First-principles data

compound & space group & case & method & remark & result \\
\hline
AgCoCu2 & P4/mmm, #123 & - & DFT (PBE) & without LO-TO splitting & highest Γ-point phonon frequency 235 cm^-1 \\
Al2InSb3 & P3m1, #156 & neutral V_Sb (site 4 of 6), 36-atom cell, from the pure elements & AM05 & doubtful: it includes the strain energy of another functional's geometry & E_form 1.89 eV \\